Computed values

r2SCAN+rVV10 predicts that C16H34Cu2N8O2PtS4 (#2) has an O NQCC (absolute value) of 6.11 MHz and a highest nuclear quadrupole resonance frequency of oxygen of 1.69 MHz.
DFT-r2SCAN gives C2 Ge1 P1 Ta4 (#187) a perceptual lightness L* of 79, a color coordinate a* of 2, a CIELAB yellow-blue coordinate b* of 4 and a C* value in CIELAB color space of 5.
DFT-r2SCAN predicts that Ga1 Ir1 V6 (#38) has a reflectance dip wavelength of 480 nm and a dip reflectivity R_dip of 54 %.
DFT-r2SCAN predicts that F1 Nb1 O7 Ta2 (#65) has a Bader volume averaged over Ta sites of 8.7 Å3, a Bader volume averaged over Nb sites of 8.9 Å3, a Bader volume averaged over O sites of 13.3 Å3 and a Bader volume averaged over F sites of 12.9 Å3.
r2SCAN+SOC gives B2 Hf1 Mn2 (#139) a magnetocrystalline anisotropy constant of 1.40 MJ/m³ and a magnetocrystalline anisotropy energy of 0.24 meV per magnetic atom.
r2SCAN+rVV10 gives Cr1 Cs2 Ni1 Se4 (#15) an electron effective mass along b of 6.5 mₑ, a conduction-band effective mass at 13° from the c axis of 7.4 mₑ and an electron effective mass at 13° from the normal to the bc plane of 9.5 mₑ.
DFT-HSE06 predicts that Bi4 Cd1 Se7 (#164) has a calculated band-gap energy of 0.89 eV.
DFT-r2SCAN gives Ba1 Ca1 Cu2 Si2 (#164) a G-modulus of 29.6 GPa, a Young's modulus of 76.5 GPa, a Poisson's coefficient ν of 0.29, a calculated density of 4.44 g/cm³, an inverse volume compressibility of 60.2 GPa and an elastic anisotropy (universal index) of 0.20.
DFT-r2SCAN predicts that Cu2 Ga1 Sr5 (#140) has a saturation magnetic polarisation J_s of 0.002 T and a P(E_F) of -2 %.
r2SCAN+U+rVV10 predicts that Bi1 Cl8 Co2 Cs1 (#148) has an energy above the convex hull of 55 meV per atom, a calculated density of 3.73 g/cm³ and an energy of formation including the spin-orbit interaction of -1.239 eV atom⁻¹.
DFT-r2SCAN predicts that RbPuRuO6 (Imma) has an average volume per atom of 16.1 A^3/atom.
DFT-HSE06 predicts that Ac1 Cs3 O8 Ta2 (#164) has a calculated band-gap energy of 5.79 eV.
r2SCAN+rVV10 predicts that C15H14BrNO2 (#2) has an average volume per atom of 9.6 A^3/atom.
DFT-r2SCAN gives Ga2 Mg1 Zn2 (#139) a ΔE_f of -0.06 eV atom⁻¹.
DFT-r2SCAN gives S2 Se1 Te1 Y4 (#10) an interband ε_2 at 0.5 eV of 75, an interband ε_2 at 0.75 eV of 31, an interband ε_2 at 1 eV of 15, an interband ε_2 at 1.25 eV of 12, an interband ε_2 at 1.5 eV of 13 and an interband ε_2 at 2 eV of 10.
r2SCAN+rVV10 shifted to the HSE06 gap gives C14H17N5 (#2) an index of refraction at 589 nm for light polarized 51° from the c-axis of 1.55, a refractive index for 589 nm light polarised at an angle of 43° to the a-axis of 1.95 and a refractive index at 589 nm in a direction 37° from the b axis of 2.15.
r2SCAN+rVV10 predicts that Br6 In2 Sn1 (#146) has a calculated min. direct gap of 2.67 eV and a calculated energy gap including spin-orbit interaction of 2.15 eV.
DFT-r2SCAN predicts that Eu1 O4 Se1 (#63) has a bulk resistivity times mean free path along the axis where the product is largest of 245 ×10⁻¹⁶ Ω m² and a spin polarisation of the current of 14 %.
DFT-r2SCAN gives Rh1 Sn3 Sr1 (#107) a compression modulus of 70 GPa.
r2SCAN+U gives Ni1 O7 P2 Zn1 (#14) a zinc electric field gradient (V_zz) of 7.07 ×10²¹ V/m², an electric field gradient asymmetry η at the zinc nucleus of 0.08, a Zn NQCC (absolute value) of 20.9 MHz, a highest nuclear quadrupole resonance frequency of zinc of 6.25 MHz, a nickel electric field gradient (V_zz) of -2.37 ×10²¹ V/m² and an electric field gradient asymmetry η at the nickel nucleus of 0.28.
r2SCAN shifted to the HSE06 gap gives SrAl2C2 (P-3m1) a long-wavelength index of refraction of 2.82, an ε_∞ of 7.98, a real part of the complex refractive index at 589 nm of 3.52, a double refraction at long wavelengths of 0.192, a birefringence value (Δn) at λ = 589 nm of 0.378 and a direct absorption onset at α = 1 μm⁻¹ of 2.14 eV.
DFT-r2SCAN predicts that B2 K2 O6 Th1 (#166) has a potassium electric field gradient (V_zz) of 1.76 ×10²¹ V/m², an electric field gradient asymmetry η at the potassium nucleus of 0.00, a K NQCC (absolute value) of 2.57 MHz, a highest nuclear quadrupole resonance frequency of potassium of 1.29 MHz, a thorium electric field gradient (V_zz) of -18.3 ×10²¹ V/m² and an electric field gradient asymmetry η at the thorium nucleus of 0.00.
DFT-r2SCAN predicts that As3 Ir4 La2 Sn1 (#115) has a bulk resistivity times mean free path along the axis where the product is largest of 17.5 ×10⁻¹⁶ Ω m².
DFT-r2SCAN predicts that Cu2 Ge2 Sc1 (#129) has an ω_p of 4.19 eV, an rms band velocity at the Fermi level of 5.91 ×10⁵ m/s, a ρλ of 17.9 ×10⁻¹⁶ Ω m², a minimum plasma frequency of 2.34 eV, a maximum plasma frequency of 4.86 eV and a ρλ product along the best axis of 13.7 ×10⁻¹⁶ Ω m².